Calculated properties

formula  case  theory  remark  result
a-InGaZnO₄ (cooling rate 270 K/ps)  O atom (bonded to 1 In, 1 Ga and 2 Zn at 1.87 to 2.16 Å), quenched structure 1, no defects  r²SCAN with semicore states  such values missed their lab check; a learned potential made the glass; the sign means little, as η is near 1  nuclear quadrupole coupling constant C_Q of ¹⁷O 3.31 MHz
amorphous In-Ga-Zn-O (In:Ga:Zn = 10:1:1)  O atom (bonded to 3 In; 3.31 Å from the defect) at an O vacancy holding two H (charge +2; as one H on metal and a hydroxyl; the missing O was bonded to 3 In; nearest metals In at 1.8 Å, In at 2.3 Å, In at 2.3 Å, In at 3.2 Å and In at 3.6 Å)  HSE06 on r²SCAN geometries  such values missed their lab check; a learned potential made the glass  nuclear quadrupole coupling constant C_Q of ¹⁷O 4.95 MHz
amorphous In-Ga-Zn-O (In:Ga:Zn = 3:2:1)  O atom (bonded to 3 In and 1 Zn at 1.94 to 2.23 Å), quenched structure 1, no defects  LAK on r²SCAN geometries  such values missed their lab check; a learned potential made the glass  nuclear quadrupole coupling constant C_Q of ¹⁷O 3.11 MHz
amorphous In-Ga-Zn-O (In:Ga:Zn = 1:1:4)  O atom (bonded to 4 Zn; 3.64 Å from the defect) at an O vacancy holding two H (charge +2; as one H on metal and a hydroxyl; the missing O was bonded to 1 Ga and 2 Zn; nearest metals Ga at 1.8 Å, Zn at 1.9 Å, Zn at 2.9 Å, Ga at 3.3 Å and Zn at 3.4 Å)  r²SCAN  such values missed their lab check; a learned potential made the glass  nuclear quadrupole coupling constant C_Q of ¹⁷O 2.36 MHz; asymmetry parameter of the nuclear quadrupole interaction 0.77
amorphous In-Ga-Zn oxide (In:Ga:Zn = 2:1:2)  O atom (bonded to 2 In and 2 Zn; 3.44 Å from the defect) at interstitial H (charge -1; as a hydroxyl; nearest metals In at 2.6 Å, Zn at 2.7 Å, In at 2.7 Å, In at 2.7 Å and In at 2.8 Å)  r²SCAN  such values missed their lab check; a learned potential made the glass; it may ionize in a larger cell; metals trap two of the electrons, and in HSE06 such forms are almost never as stable as charge +1; includes a lasting rearrangement of the glass  nuclear quadrupole coupling constant C_Q of ¹⁷O -1.60 MHz; asymmetry parameter of the nuclear quadrupole interaction 0.87
amorphous oxide of In and Ga in the atomic ratio 3:1  O atom (bonded to 2 In and 1 Ga at 1.83 to 2.31 Å), quenched structure 1, no defects  r²SCAN with semicore states  such values missed their lab check; a learned potential made the glass  nuclear quadrupole coupling constant C_Q of ¹⁷O 4.76 MHz
amorphous In-Ga-Zn-O (In:Ga:Zn = 1:2:1)  O atom (of a hydroxyl; neighbours Ga at 1.87 Å (which has 4 O), In at 2.21 Å (6 O), Zn at 2.30 Å (5 O); H at 0.977 Å; 0.98 Å from the defect) at interstitial H (charge +1; as a hydroxyl; nearest metals Ga at 2.4 Å, Zn at 2.7 Å, In at 2.7 Å, Ga at 2.8 Å and In at 3.0 Å)  r²SCAN  such values missed their lab check; a learned potential made the glass  nuclear quadrupole coupling constant C_Q of ¹⁷O -6.29 MHz; asymmetry parameter of the nuclear quadrupole interaction 0.82
amorphous In-Ga-Zn-O (In:Ga:Zn = 2:2:1)  O atom (bonded to 2 In and 1 Ga at 1.83 to 2.17 Å), quenched structure 6, no defects  HSE06 on r²SCAN geometries  such values missed their lab check; a learned potential made the glass  nuclear quadrupole coupling constant C_Q of ¹⁷O 5.37 MHz
amorphous oxide of In and Ga in the atomic ratio 2:1  O atom (bonded to 3 In; 2.92 Å from the defect) at an O vacancy holding one H (charge -1; as H on metal; the missing O was bonded to 2 In and 1 Ga; nearest metals In at 1.4 Å, In at 1.9 Å, Ga at 2.2 Å, In at 3.4 Å and In at 3.4 Å)  LAK on r²SCAN geometries  such values missed their lab check; a learned potential made the glass; metals trap two of the electrons, and in HSE06 such forms are almost never as stable as charge +1  nuclear quadrupole coupling constant C_Q of ¹⁷O 2.73 MHz
amorphous In-Ga-Zn oxide (In:Ga:Zn = 1:4:1)  O atom (bonded to 4 Ga at 1.95 to 2.08 Å), defect-free, quenched sample 2  r²SCAN with semicore states  such values missed their lab check; a learned potential made the glass  nuclear quadrupole coupling constant C_Q of ¹⁷O 2.44 MHz
amorphous In-Ga-Zn-O (In:Ga:Zn = 4:2:3)  O atom (bonded to 3 In and 1 Zn; 3.56 Å from the defect) at an O vacancy holding one H (charge -1; as H on metal; the missing O was bonded to 1 In, 1 Ga and 1 Zn; nearest metals Zn at 1.8 Å, In at 1.8 Å, In at 2.8 Å, In at 2.9 Å and Ga at 3.1 Å)  LAK on r²SCAN geometries  such values missed their lab check; a learned potential made the glass; metals trap two of the electrons, and in HSE06 such forms are almost never as stable as charge +1  nuclear quadrupole coupling constant C_Q of ¹⁷O -2.81 MHz
amorphous oxide of Ga and Zn in the atomic ratio 1:5  O atom (bonded to 1 Ga and 2 Zn; 2.64 Å from the defect) at interstitial H (charge -1; as H on metal; nearest metals Zn at 1.6 Å, Zn at 1.8 Å, Zn at 2.6 Å, Ga at 2.9 Å and Zn at 3.2 Å)  r²SCAN  such values missed their lab check; a learned potential made the glass; usually not the lowest form at this charge  nuclear quadrupole coupling constant C_Q of ¹⁷O 4.62 MHz; asymmetry parameter of the nuclear quadrupole interaction 0.56